Computed values

Formula & Space group & Functional & Average DOS within approximately ±0.2 eV of the Fermi level [states/eV per atom] & Average band velocity magnitude at EF [10⁵ m/s] & Relative energy vs. the Immm polymorph [meV per atom] \\
\hline
CuSi & F-43m & r2SCAN & 0.590 & 9.224 & 626.8 \\